Computed values

Task: estimate the LAK with a full core hole on r²SCAN geometries result for an O atom (neighbours Ga at 1.94 Å (which has 5 O), Ga at 1.99 Å (5 O), In at 2.24 Å (5 O), In at 2.30 Å (6 O); 1.74 Å from the defect) at an O vacancy (charge +2; the missing O was bonded to 3 Ga; nearest metals Ga at 1.7 Å, Ga at 2.1 Å, Ga at 2.7 Å, Ga at 2.7 Å and In at 3.3 Å) in InGaZnO4 quenched into the amorphous state at 3 K ps⁻¹ (1 eV smearing, energy calibration from the experimental ZnO peak position) (remark: such values missed their lab check; a learned potential made the glass; includes a lasting rearrangement of the glass).
Answer: O K-edge onset energy (σ = 0.25 Mb) 532.06 eV, O K-edge XAS intensity-weighted average energy (IWAE, 528–548 eV) 538.83 eV, O K-edge XAS peak position (1st of 2 peaks) 533.8 eV and energy of the 2nd of 2 peaks in the O K-edge XANES 539.7 eV